First-principles data

rhombohedral Lu3Se2SF3 (R32) / PET-MAD-S 1.6+D3(BJ) (machine-learned potential) / enthalpy of formation: -3.14 eV/atom
tetragonal VMnCd (I4mm) / DFT (PBEsol) / Debye temperature (elastic): 408.5 K